Co7Ni [Fm-3m] | HSE | density of states within about 0.4 eV of the Fermi energy 0.460 states/eV per atom | spin polarisation near the Fermi level -51.38 % | largest atomic spin magnetic moment 2.151 μB
In3Se4 [C2/m] | rev-vdW-DF2 | density of states within about 0.4 eV of the Fermi energy 0.188 states/eV per atom
Ti2GeN [P63/mmc] | SCAN | density of states within about 0.4 eV of the Fermi energy 0.503 states/eV per atom
Ta4InC2P [P-6m2], Hf_Ta (site 1 of 2), 1 in every 16 substituted | GGA-PBEsol | density of states within about 0.4 eV of the Fermi energy 0.365 states/eV per atom
Pt3Ni5 [C2/m] | WC | density of states within about 0.4 eV of the Fermi energy 1.461 states/eV per atom | spin polarisation near the Fermi level -53.89 % | largest atomic spin magnetic moment 0.760 μB
PdRhSe3 [R-3], neutral He interstitial, 30-atom cell | SOGGA11 | density of states within about 0.4 eV of the Fermi energy 0.553 states/eV per atom
Y2C2Se [P-1], Zr substituting for Y, 1 in 12 | rev-vdW-DF2 | density of states within about 0.4 eV of the Fermi energy 0.297 states/eV per atom
BaSr2Zn [C2/m], In_Zn, 1 in every 8 substituted | HSE | density of states within about 0.4 eV of the Fermi energy 0.855 states/eV per atom
ZrTi3Pt4Si4 [Pm], Mg substituting for Ti (site 1 of 3), 1 in 6 | GGA-PBEsol | density of states within about 0.4 eV of the Fermi energy 0.465 states/eV per atom
Ag3Zn4Al2 [C2/m], Pt_Ag (next to 2 Ag, 4 Al and 6 Zn), 1 in every 12 substituted | r²SCAN | density of states within about 0.4 eV of the Fermi energy 0.265 states/eV per atom
VCoAs [Pnma] | OFR2 | density of states within about 0.4 eV of the Fermi energy 0.731 states/eV per atom | spin polarisation near the Fermi level 23.96 % | largest atomic spin magnetic moment 0.863 μB
WIrO6 [Fm-3m], Mo_W, 1 in every 4 substituted | r2SCAN+rVV10 (remark: doubtful: the cells may be in different spin or electronic states, so their differences needn't come from the stated change) | density of states within about 0.4 eV of the Fermi energy 0.403 states/eV per atom
Ca3Ni2Sn4 [C2/m] | GGA-PBEsol | density of states within about 0.4 eV of the Fermi energy 0.547 states/eV per atom
HfVS2Se2, atomically thin sheet | r²SCAN | density of states within about 0.4 eV of the Fermi energy 0.353 states/eV per atom | spin polarisation near the Fermi level 74.15 % | largest atomic spin magnetic moment 1.280 μB
Ca2SnBi4 [I4/mmm] | DFT-LDA | density of states within about 0.4 eV of the Fermi energy 0.477 states/eV per atom
Sr3Ca2Al5Sn [P-6m2], Cd substituting for Ca, 25% Cd | AM05 | density of states within about 0.4 eV of the Fermi energy 0.460 states/eV per atom
CrCo3 [P4/mmm], neutral Co vacancy (next to 8 Co and 4 Cr), 32-atom cell | r2SCAN+rVV10 | density of states within about 0.4 eV of the Fermi energy 0.921 states/eV per atom | spin polarisation near the Fermi level -25.73 % | total spin moment ms of the cell 39.87 μB | largest atomic spin magnetic moment 1.951 μB
MnFeCo2 [P4/mmm], Ni_Fe, dopant: Ni, 12.5% | r²SCAN | density of states within about 0.4 eV of the Fermi energy 0.526 states/eV per atom | spin polarisation near the Fermi level 2.41 % | total spin moment ms of the cell 71.61 μB | largest atomic spin magnetic moment 3.213 μB
CaRh4P3 [P4/mmm] | GGA-PBEsol | density of states within about 0.4 eV of the Fermi energy 0.367 states/eV per atom
TiNb5Al2C4 [P3m1], Zr substituting for Nb (site 2 of 5), 1 in 20 | HISS | density of states within about 0.4 eV of the Fermi energy 0.251 states/eV per atom
SrRuZnP [P4/nmm], V_Ru^{0}, 32-atom supercell | vdW-DF2 | density of states within about 0.4 eV of the Fermi energy 0.464 states/eV per atom
YPd3Ga4 [P4/mmm], Zn_Ga, 1 in every 16 substituted | SG4 | density of states within about 0.4 eV of the Fermi energy 0.481 states/eV per atom
LaPtPdIn [P-6m2], Ni_Pt, 1 in every 8 substituted | r2SCAN+rVV10 | density of states within about 0.4 eV of the Fermi energy 0.467 states/eV per atom
Ba2IrPt3Ge4 [P-4m2], V_Pt^{0} (4-fold site), 30-atom supercell | r²SCAN | density of states within about 0.4 eV of the Fermi energy 0.478 states/eV per atom